Computed values

Q: What does DFT-r2SCAN give for the complex formed by an interstitial C atom and substitutional Bi (C_i–Bi_Si) in diamond cubic Si (μ_tot(q = +1) = 0 μB, μ_tot(q = 0) = 1 μB, q = 0 in a metastable atomic configuration) (remark: such energies were too low in their lab check)?
A: The vertical PL energy, conduction band electron captured by the defect at q = +1 is 0.31 eV, the E_opt (vertical), electron photoionization to the conduction band from charge 0 is 0.53 eV, the E_em^vert (h⁺ capture, initial q = 0) is 0.24 eV and the vertical absorption energy for exciting a valence band electron to the defect at charge +1 is 0.46 eV.

Q: What does DD-r2SCAN give for the complex formed by an O vacancy and a Sr-for-Hf substitution (V_O–Sr_Hf) in baddeleyite-type HfO2 (O sublattice position coordinated by 3 Hf atoms, mean separation 2.08 Å, total spin magnetization 0 μB (charge state 0), 1 μB (charge state -1)) (remark: such values missed their lab check)?
A: The vertical PL energy, conduction band electron captured by the defect at q = 0 is 0.38 eV and the E_opt (vertical), electron photoionization to the conduction band from charge -1 is 3.16 eV.

Task: estimate the DFT-r2SCAN result for Be on Si's site in 3C-SiC (space group F-43m) (net spin 2 μB at charge 0 and 1 μB at charge -1) (remark: the spin is unsure; such energies were too low in their lab check).
Answer: vertical PL energy, conduction band electron captured by the defect at q = 0 1.18 eV and vertical absorption energy for exciting a valence band electron to the defect at charge 0 0.54 eV

Task: estimate the DFT-HSE06 result for P on O's site in beta-Ga2O3 (space group C2/m) (on the O site with 3 Ga neighbours at a mean 1.91 Å, net spin 0 μB at charge +3 and 1 μB at charge +2, in a metastable form at charge +3) (remark: it has rearranged away from the named sites; one charge is never the lowest (negative U); the host also self-traps holes; such energies were too low in their lab check).
Answer: E_em^vert (h⁺ capture, initial q = +2) 0.37 eV